Simulation summary

formula & theory & remark & result \\
\hline
single Ni atom adsorbed at the B step edge (triangular microfacet) of Pd(111) & transition-state theory on r2SCAN+rVV10 with PBEsol's prefactor & this method missed its lab check on barriers; the slab's magnetism may be an artefact; the prefactor is assumed, and may be tenfold off & step-edge exchange rate per path for adatom descent at 25 °C 8.6e+08 s⁻¹; step-edge exchange rate per path for adatom descent at 100 °C 4.3e+09 s⁻¹; step-edge exchange rate per path for adatom descent at 250 °C 2.7e+10 s⁻¹; step-edge exchange rate per path for adatom descent at 400 °C 7.6e+10 s⁻¹ \\
single Rh adatom at an A-type step on Rh(111) with 50% Zn in the edge row, at every other site & transition-state theory on r2SCAN+rVV10 with PBEsol's prefactor & this method missed its lab check on barriers; the slab's magnetism may be an artefact; the added element's arrangement is assumed; the prefactor is assumed, and may be tenfold off & step-edge exchange rate per path for adatom descent at 25 °C 4.8e+09 s⁻¹; step-edge exchange rate per path for adatom descent at 100 °C 1.9e+10 s⁻¹; step-edge exchange rate per path for adatom descent at 250 °C 9.6e+10 s⁻¹; step-edge exchange rate per path for adatom descent at 400 °C 2.3e+11 s⁻¹ \\
Au self-adatom at a close-packed step on Au(100) & transition-state theory on PBEsol with r2SCAN+rVV10's prefactor & the same calculation in r2SCAN+rVV10 missed its lab check on barriers; the prefactor is assumed, and may be tenfold off & step-edge exchange rate per path for adatom descent at 25 °C 78 s⁻¹; step-edge exchange rate per path for adatom descent at 100 °C 9900 s⁻¹; step-edge exchange rate per path for adatom descent at 250 °C 2.4e+06 s⁻¹; step-edge exchange rate per path for adatom descent at 400 °C 5.2e+07 s⁻¹ \\
a single Ru adatom at a close-packed step of Pt(100) & transition-state theory on r2SCAN+rVV10 & this method missed its lab check on barriers; the prefactor is assumed, and may be tenfold off & step-edge exchange rate per path for adatom descent at 25 °C 5.7 s⁻¹; step-edge exchange rate per path for adatom descent at 100 °C 1300 s⁻¹; step-edge exchange rate per path for adatom descent at 250 °C 650000 s⁻¹; step-edge exchange rate per path for adatom descent at 400 °C 2e+07 s⁻¹ \\
single Cr atom adsorbed at the B step edge (triangular microfacet) of Hf(0001) & transition-state theory on RPBE with PBEsol's prefactor & the same calculation in r2SCAN+rVV10 missed its lab check on barriers; the search for paths was incomplete; a saddle lies slightly off the traced path; the prefactor is assumed, and may be tenfold off & step-edge exchange rate per path for adatom descent at 25 °C 11 s⁻¹; step-edge exchange rate per path for adatom descent at 100 °C 2000 s⁻¹; step-edge exchange rate per path for adatom descent at 250 °C 730000 s⁻¹; step-edge exchange rate per path for adatom descent at 400 °C 2e+07 s⁻¹ \\
a single Al adatom at a close-packed step of Ta(110) & transition-state theory on RPBE with PBEsol's prefactor & the same calculation in r2SCAN+rVV10 missed its lab check on barriers; the prefactor is assumed, and may be tenfold off & step-edge exchange rate per path for adatom descent at 25 °C 58000 s⁻¹; step-edge exchange rate per path for adatom descent at 100 °C 2.2e+06 s⁻¹; step-edge exchange rate per path for adatom descent at 250 °C 1.4e+08 s⁻¹; step-edge exchange rate per path for adatom descent at 400 °C 1.4e+09 s⁻¹ \\
a single Mg adatom at a B step (with a triangular microfacet) of Ag(111) & transition-state theory on r2SCAN+rVV10 & this method missed its lab check on barriers; the prefactor is assumed, and may be tenfold off & step-edge exchange rate per path for adatom descent at 25 °C 2e+10 s⁻¹; step-edge exchange rate per path for adatom descent at 100 °C 5.1e+10 s⁻¹ \\